{"formula": "the reaction Ta(CH3)3Cl2* → Ta(CH3)3Cl* + Cl* on Al-terminated Al3Ta(110) precovered with 17.9 Ta per nm²", "case": "1.4 nm² cell", "xc": "rev-vdW-DF2", "remark": "this method missed its lab check on clean surfaces' barriers; it binds differently on the clean surface", "transition-state destabilization relative to the clean surface, both energies referenced to the gas (positive = less stable) [eV]": -4.98}
{"formula": "dissociation of adsorbed Ir(CH₂CHCH₂)(CO)₃ into adsorbed Ir(CH₂CHCH)(CO)₃ and H on CH₂CHCH₂-precovered Ir(111) (3.1 CH₂CHCH₂ per nm²)", "case": "1.61 nm² surface supercell", "xc": "RPBE//rev-vdW-DF2", "remark": "the barrier may be far too high, as the path may not begin at the reactant's lowest pose; it binds differently on the clean surface", "transition-state destabilization relative to the clean surface, both energies referenced to the gas (positive = less stable) [eV]": 2.26}
{"formula": "dissociation of adsorbed (CH₃)₂NNH₂ into CH₃N(CH₂)NH₂* and H* on Ru(0001) bearing 1.3 1,5-cyclooctadiene per nm²", "case": "1.59 nm² cell, cod: 1,5-cyclooctadiene", "xc": "optB88-vdW//rev-vdW-DF2", "remark": "the same calculation in rev-vdW-DF2 missed its lab check on clean surfaces' barriers; the clean surface's cell may differ in width", "transition-state destabilization relative to the clean surface, both energies referenced to the gas (positive = less stable) [eV]": 0.40}
{"formula": "reaction TiCpCl3* → Ti(cyclo[CCHCHCHCH])Cl3* + H* on Al-terminated Al3Ti(110) precovered with 5.0 C2H5 per nm²", "case": "1.4 nm² surface supercell", "xc": "optB88-vdW//rev-vdW-DF2", "remark": "the same calculation in rev-vdW-DF2 missed its lab check on clean surfaces' barriers; the layer rearranges into a higher form than its reference, and a lower one may exist; it binds differently on the clean surface", "transition-state destabilization relative to the clean surface, both energies referenced to the gas (positive = less stable) [eV]": 1.71}